First-principles data

crystal & symmetry & theory & strongest Raman line [cm-1] & strongest Raman line percent of area & strongest Raman line efficiency [×10⁻⁹ per cm per sr] & total Raman efficiency [×10⁻⁹ per cm per sr] & mean electronic permittivity \\
\hline
Ba$_4$SbAsO & I4mm & r2SCAN+rVV10 and r2SCAN & 79 & 39 & 930 & 2400 & 7.72 \\